Simulation summary

Rh6CuIn3Ga2 (Cmmm, #65) / RPBE / O adsorption energy (RPBE): 0.866 eV / ΔE_ads(OOH) at the RPBE level: 3.66 eV / O adsorption energy minus OOH adsorption energy (RPBE): -2.80 eV
Cu2GeTeSe2 (Imm2), (101) surface / RPBE / O adsorption energy (RPBE): 1.49 eV / ΔE_ads(CO) at the RPBE level: -0.55 eV / O adsorption energy minus CO adsorption energy (RPBE): 2.04 eV
Pd20Te7 (R-3) / RPBE (remark: +2.30 eV on another face) / O adsorption energy (RPBE): 1.774 eV
FeCo14Ge(101) (P4/mmm, #123) / RPBE / O adsorption energy (RPBE): -0.154 eV
Ce3Mn4Ge4(001) (Immm, #71) / RPBE / O adsorption energy (RPBE): -2.60 eV / N adsorption energy (RPBE): -1.94 eV / nitrogen adsorption energy minus oxygen adsorption energy calculated with the RPBE functional: 0.653 eV
Fe6SnGe (P4/mmm), (112) surface / RPBE (remark: relaxed again to a c axis 13% shorter than its try's) / O adsorption energy (RPBE): -0.497 eV
V2Pt3(001) (I4/mmm, #139) / RPBE / O adsorption energy (RPBE): 2.09 eV
Hf2NiGa3 (Cm), (20-1) surface / RPBE / O adsorption energy (RPBE): -1.89 eV / C adsorption energy (RPBE): 1.53 eV / carbon adsorption energy minus oxygen adsorption energy calculated with the RPBE functional: 3.42 eV
Th2Al (I4/mcm) / RPBE / O adsorption energy (RPBE): -2.599 eV
Nb (Im-3m), (110) surface / RPBE / O adsorption energy (RPBE): -1.992 eV
half-Heusler MgPdSb / RPBE / O adsorption energy (RPBE): 0.32 eV
Pr2Rh3Ge (R-3m), (01-12) surface / RPBE / O adsorption energy (RPBE): -0.90 eV / N adsorption energy (RPBE): -0.54 eV / nitrogen adsorption energy minus oxygen adsorption energy calculated with the RPBE functional: 0.356 eV
Fe2Cu2Ga(11-20) (R-3m, #166) / RPBE / O adsorption energy (RPBE): 0.006 eV
Sc5GeS5(010) (C2/m, #12) / RPBE / O adsorption energy (RPBE): -0.27 eV / ΔE_ads(CO) at the RPBE level: -0.45 eV / O adsorption energy minus CO adsorption energy (RPBE): 0.18 eV
westerveldite (FeAs), (101)-oriented surface / RPBE / O adsorption energy (RPBE): 0.418 eV
FeCo6(010) (C2/m, #12) / RPBE / O adsorption energy (RPBE): -0.19 eV / C adsorption energy (RPBE): 1.47 eV / carbon adsorption energy minus oxygen adsorption energy calculated with the RPBE functional: 1.654 eV
Ni8Si(301) (I4/mmm, #139) / RPBE / O adsorption energy (RPBE): 0.203 eV
Cu3AsS4(110) (P-43m, #215) / RPBE / O adsorption energy (RPBE): 1.82 eV / ΔE_ads(OOH) at the RPBE level: 4.07 eV / O adsorption energy minus OOH adsorption energy (RPBE): -2.25 eV
PrIn2Sn(111) (P4/mmm, #123) / RPBE / O adsorption energy (RPBE): -0.24 eV / ΔE_ads(CO) at the RPBE level: -0.55 eV / O adsorption energy minus CO adsorption energy (RPBE): 0.30 eV
CrPt2(001) (I4/mmm, #139) / RPBE / O adsorption energy (RPBE): 1.82 eV / ΔE_ads(OH) at the RPBE level: 0.77 eV / O adsorption energy minus OH adsorption energy (RPBE): 1.05 eV
Hf9W4B (P63/mmc), (10-10) surface / RPBE / O adsorption energy (RPBE): -3.10 eV / C adsorption energy (RPBE): 0.42 eV / carbon adsorption energy minus oxygen adsorption energy calculated with the RPBE functional: 3.52 eV
BaRu2Sb2(001) (I4/mmm, #139) / RPBE / O adsorption energy (RPBE): 0.28 eV
Co2Ge(210) (Pnma, #62) / RPBE / O adsorption energy (RPBE): 0.031 eV
L12 ZrIr3 (Pm-3m), (111) surface / RPBE / O adsorption energy (RPBE): -0.34 eV / N adsorption energy (RPBE): -1.29 eV / nitrogen adsorption energy minus oxygen adsorption energy calculated with the RPBE functional: -0.949 eV